Simulation summary

AlWTiC [P-6m2]; LAK (remark: doubtful: it includes the strain energy of another functional's geometry); E_form: -0.44 eV per atom
PtMo2Ta [P42/mmc]; DFT-r2SCAN; D(E) averaged from about 0.2 eV below to about 0.2 eV above E_F: 1.083 states/eV per atom